First-principles data

PBEsol on rescaled r²SCAN geometries run on trimolybdenum silicide (#223), H bound to the Si vacancy (remark: not checked against measurements) finished: log10 of the vacancies per host atom needed to trap half of the H (100 °C) = -20.9, log10 of the vacancies per host atom needed to trap half of the H (400 °C) = -11.9, log10 of the vacancies per host atom needed to trap half of the H (800 °C) = -7.7
r2SCAN run on rhodium monosilicide (#62), H bound to the Si vacancy (remark: not checked against measurements) finished: log10 of the vacancies per host atom needed to trap half of the H (100 °C) = -15.8, log10 of the vacancies per host atom needed to trap half of the H (400 °C) = -8.8, log10 of the vacancies per host atom needed to trap half of the H (800 °C) = -5.5
PBEsol on rescaled r²SCAN geometries run on rhodium aluminide (#221), H bound to the Al vacancy (remark: not checked against measurements) finished: log10 of the vacancies per host atom needed to trap half of the H (100 °C) = -14.2, log10 of the vacancies per host atom needed to trap half of the H (400 °C) = -8.2, log10 of the vacancies per host atom needed to trap half of the H (800 °C) = -5.5
PBEsol on rescaled r²SCAN geometries run on iridium(IV) oxide (#136), H bound to the O vacancy (remark: not checked against measurements) finished: log10 of the vacancies per host atom needed to trap half of the H (100 °C) = -12.7, log10 of the vacancies per host atom needed to trap half of the H (400 °C) = -7.1, log10 of the vacancies per host atom needed to trap half of the H (800 °C) = -4.6
PBEsol on rescaled r²SCAN geometries run on elemental rhodium (#225), H at a vacancy trap site (remark: not checked against measurements) finished: log10 of the vacancies per host atom needed to trap half of the H (100 °C) = -6.8, log10 of the vacancies per host atom needed to trap half of the H (400 °C) = -4.0, log10 of the vacancies per host atom needed to trap half of the H (800 °C) = -2.7
PBEsol on rescaled r²SCAN geometries run on ZrSi2 (Cmcm), H trapped at a vacancy of Zr (remark: not checked against measurements; it has a very soft mode at the vacancy, so its vibrations are rough) finished: log10 of the vacancies per host atom needed to trap half of the H (100 °C) = -6.6, log10 of the vacancies per host atom needed to trap half of the H (400 °C) = -3.9, log10 of the vacancies per host atom needed to trap half of the H (800 °C) = -2.6
RPBE on rescaled r²SCAN geometries run on molybdenum mononitride (#62), H bound to the Mo vacancy (remark: not checked against measurements) finished: log10 of the vacancies per host atom needed to trap half of the H (100 °C) = -19.5, log10 of the vacancies per host atom needed to trap half of the H (400 °C) = -11.0, log10 of the vacancies per host atom needed to trap half of the H (800 °C) = -7.0
r²SCAN+rVV10 on rescaled r²SCAN geometries run on platinum dialuminide (#225), H bound to the Al vacancy (remark: not checked against measurements) finished: log10 of the vacancies per host atom needed to trap half of the H (100 °C) = -9.0, log10 of the vacancies per host atom needed to trap half of the H (400 °C) = -5.2, log10 of the vacancies per host atom needed to trap half of the H (800 °C) = -3.4
r²SCAN+rVV10 on rescaled r²SCAN geometries run on Nb2N (P-31m), H trapped at a vacancy of Nb (remark: not checked against measurements) finished: log10 of the vacancies per host atom needed to trap half of the H (100 °C) = -5.8, log10 of the vacancies per host atom needed to trap half of the H (400 °C) = -3.4, log10 of the vacancies per host atom needed to trap half of the H (800 °C) = -2.2
RPBE on rescaled r²SCAN geometries run on TiSi2 (Cmcm), H trapped at a vacancy of Ti (remark: not checked against measurements) finished: log10 of the vacancies per host atom needed to trap half of the H (100 °C) = -4.9, log10 of the vacancies per host atom needed to trap half of the H (400 °C) = -2.7, log10 of the vacancies per host atom needed to trap half of the H (800 °C) = -1.7
PBEsol on rescaled r²SCAN geometries run on zirconium boride (#191), H bound to the B vacancy (remark: not checked against measurements) finished: log10 of the vacancies per host atom needed to trap half of the H (100 °C) = -26.3, log10 of the vacancies per host atom needed to trap half of the H (400 °C) = -14.9, log10 of the vacancies per host atom needed to trap half of the H (800 °C) = -9.7
r²SCAN+rVV10 on rescaled r²SCAN geometries run on niobium(III) nitride (#187), H bound to the N vacancy (remark: not checked against measurements) finished: log10 of the vacancies per host atom needed to trap half of the H (100 °C) = -9.2, log10 of the vacancies per host atom needed to trap half of the H (400 °C) = -5.4, log10 of the vacancies per host atom needed to trap half of the H (800 °C) = -3.7
r²SCAN+rVV10 on rescaled r²SCAN geometries run on tantalum(III) nitride (#189), H bound to the Ta vacancy, the lowest of the inequivalent Ta sites (remark: not checked against measurements) finished: log10 of the vacancies per host atom needed to trap half of the H (100 °C) = -18.5, log10 of the vacancies per host atom needed to trap half of the H (400 °C) = -10.6, log10 of the vacancies per host atom needed to trap half of the H (800 °C) = -6.9
PBEsol on rescaled r²SCAN geometries run on zirconium(III) nitride (#225), H bound to the N vacancy (remark: not checked against measurements) finished: log10 of the vacancies per host atom needed to trap half of the H (100 °C) = -28.4, log10 of the vacancies per host atom needed to trap half of the H (400 °C) = -15.9, log10 of the vacancies per host atom needed to trap half of the H (800 °C) = -10.2
r²SCAN+rVV10 on rescaled r²SCAN geometries run on VN (P-6m2), H trapped at a vacancy of N (remark: not checked against measurements) finished: log10 of the vacancies per host atom needed to trap half of the H (100 °C) = -15.3, log10 of the vacancies per host atom needed to trap half of the H (400 °C) = -8.7, log10 of the vacancies per host atom needed to trap half of the H (800 °C) = -5.7
PBEsol on rescaled r²SCAN geometries run on RuTi (#221), H bound to the Ti vacancy (remark: not checked against measurements; it has a very soft mode at the vacancy, so its vibrations are rough) finished: log10 of the vacancies per host atom needed to trap half of the H (100 °C) = -14.0, log10 of the vacancies per host atom needed to trap half of the H (400 °C) = -8.0, log10 of the vacancies per host atom needed to trap half of the H (800 °C) = -5.3
PBEsol on rescaled r²SCAN geometries run on WN (Pm-3m), H trapped at a vacancy of W (remark: not checked against measurements) finished: log10 of the vacancies per host atom needed to trap half of the H (100 °C) = -8.3, log10 of the vacancies per host atom needed to trap half of the H (400 °C) = -5.3, log10 of the vacancies per host atom needed to trap half of the H (800 °C) = -3.8
PBEsol on rescaled r²SCAN geometries run on ditantalum carbide (#164), H bound to the Ta vacancy (remark: not checked against measurements) finished: log10 of the vacancies per host atom needed to trap half of the H (100 °C) = -9.6, log10 of the vacancies per host atom needed to trap half of the H (400 °C) = -5.3, log10 of the vacancies per host atom needed to trap half of the H (800 °C) = -3.3
RPBE on rescaled r²SCAN geometries run on vanadium disilicide (#180), H bound to the V vacancy (remark: not checked against measurements) finished: log10 of the vacancies per host atom needed to trap half of the H (100 °C) = -7.2, log10 of the vacancies per host atom needed to trap half of the H (400 °C) = -4.4, log10 of the vacancies per host atom needed to trap half of the H (800 °C) = -3.1
PBEsol on rescaled r²SCAN geometries run on tungsten hemicarbide (#162), H bound to the C vacancy, the lowest of the inequivalent C sites (remark: not checked against measurements) finished: log10 of the vacancies per host atom needed to trap half of the H (100 °C) = -6.6, log10 of the vacancies per host atom needed to trap half of the H (400 °C) = -3.6, log10 of the vacancies per host atom needed to trap half of the H (800 °C) = -2.2
r²SCAN+rVV10 on rescaled r²SCAN geometries run on Mo3Al (#223), H bound to the Al vacancy (remark: not checked against measurements) finished: log10 of the vacancies per host atom needed to trap half of the H (100 °C) = -14.1, log10 of the vacancies per host atom needed to trap half of the H (400 °C) = -8.1, log10 of the vacancies per host atom needed to trap half of the H (800 °C) = -5.3
RPBE on rescaled r²SCAN geometries run on vanadium aluminium carbide (#194), H bound to the Al vacancy (remark: not checked against measurements) finished: log10 of the vacancies per host atom needed to trap half of the H (100 °C) = -14.1, log10 of the vacancies per host atom needed to trap half of the H (400 °C) = -8.0, log10 of the vacancies per host atom needed to trap half of the H (800 °C) = -5.1
r2SCAN run on elemental ruthenium (#194), H at a vacancy trap site (remark: not checked against measurements) finished: log10 of the vacancies per host atom needed to trap half of the H (100 °C) = -7.1, log10 of the vacancies per host atom needed to trap half of the H (400 °C) = -4.1, log10 of the vacancies per host atom needed to trap half of the H (800 °C) = -2.7
PBEsol on rescaled r²SCAN geometries run on gold dialuminide (#225), H bound to the Al vacancy (remark: not checked against measurements) finished: log10 of the vacancies per host atom needed to trap half of the H (100 °C) = -10.6, log10 of the vacancies per host atom needed to trap half of the H (400 °C) = -5.9, log10 of the vacancies per host atom needed to trap half of the H (800 °C) = -3.7